Calculated properties

Sn<sub>2</sub>BiTe<sub>4</sub> (Fdd2); r2SCAN+rVV10; occupation n_6s per Bi atom: 2.0; mean energy of the filled bismuth 6s states measured from the Fermi level: -11.01 eV; occupation n_6p per Bi atom: 2.6; occupation n_5s per Sn atom: 1.8; mean energy of the filled tin 5s states measured from the Fermi level: -6.35 eV; occupation n_5p per Sn atom: 2.0
Y2Cu2Al (Immm); r2SCAN meta-GGA; occupation n_4d per Y atom: 2.1; mean energy of the filled yttrium 4d states measured from the Fermi level: -2.00 eV; occupation n_3d per Cu atom: 9.7; mean energy of the filled copper 3d states measured from the Fermi level: -3.44 eV; occupation n_3p per Al atom: 2.8; mean energy of the filled aluminum 3p states measured from the Fermi level: -2.25 eV